Simulation summary

CoIrCl6, sheet, +1.5% biaxial strain in its plane by DFT-PBE => electron affinity 5.41 eV
ScAsSe2Te, sheet by DFT-PBEsol (remark: doubtful) => electron affinity 5.10 eV
CdSeMoO₆, freestanding sheet, biaxial in-plane strain ε = +3% by HSE06@PBE => electron affinity 4.77 eV
MoWSe₃Te, freestanding sheet by DFT-PBE (remark: doubtful) => electron affinity 3.97 eV
SnSSe, freestanding sheet by DFT-PBE (remark: doubtful) => electron affinity 5.80 eV
tin(II) iodide, freestanding sheet by DFT-PBE => electron affinity 3.70 eV
ordered SnS₁.₅Se₀.₅, freestanding sheet, biaxial in-plane strain ε = +1% by DFT (LDA) (remark: doubtful) => electron affinity 5.50 eV
gallium telluride, freestanding sheet, uniaxially strained in-plane by +3%, normal to a shortest lattice vector by DFT-PBEsol => electron affinity 3.94 eV
Mg2SnBr6, sheet, -1.5% biaxial strain in its plane by DFT-PBE => electron affinity 3.42 eV
Bi2Te3, sheet, +0.75% biaxial strain in its plane by HSE06+D4 => electron affinity 4.51 eV
HfSSe, freestanding sheet by DFT (LDA) (remark: doubtful) => electron affinity 5.30 eV
InTe, sheet by r²SCAN+D4 => electron affinity 3.73 eV